lanthanum oxybromide (LaOBr), (101) slab, around 14 Å in thickness / HSEsol / computed band gap: 4.13 eV
cadmium oxide (CdO), (10-10) slab, around 13 Å in thickness / DFT-PBEsol / lattice constant a: 3.624 Å / lattice constant b: 5.656 Å / mean distance to the nearest neighbour: 2.137 Å / height between the outermost atoms: 10.51 Å